Simulation summary

## BaCaZnBi2 (Cmc21), (100) surface, 9.5 Å film
DFT-HSE06 results
ionization energy: 3.7 eV

## MgSn3O4 (C2/m), sheet, 2 layers
HSEsol results
ionization energy: 5.1 eV

## ordered Sn₀.₆Ge₀.₄Se₂ (C2/m, no. 12), two-dimensional crystal, 2-layer-thick film
PBEsol+D3(BJ) results
ionization energy: 5.7 eV

## Ag₂SiSeTe₂ (Cmc2₁, no. 36), (010) facet, 3.7 Å thick
DFT (LDA) results
ionization energy: 5.5 eV

## AlInBSb₃ (Cm, no. 8), (010) facet, 8.3 Å thick
DFT-PBEsol results
ionization energy: 4.7 eV

## Zn₃Be₂SSe₄ (Cm, no. 8), (010) facet, 3.8 Å thick
WC results
ionization energy: 6.1 eV

## SrIn2SnO6 (R-3), (11-20) surface, 5.5 Å film
r²SCAN+rVV10 results
ionization energy: 6.5 eV

## LiCaSb (Pnma), (001) surface, 4.1 Å film
DFT-HSE06 results
ionization energy: 3.6 eV